Calculated properties

r2SCAN, for the best-conducting or the mean polarisation predicts that VCoSb (F-43m) (remark: above a zero of ε1 at 0.70 eV that is too damped to count) has a lowest plasmon energy for the most conductive or the average polarisation of 17.49 eV.
r2SCAN, for the best-conducting or the mean polarisation predicts that TbAu₂Si₂ (I4/mmm) (remark: above a zero of ε1 at 1.70 eV that is too damped to count) has a lowest plasmon energy for the most conductive or the average polarisation of 15.40 eV.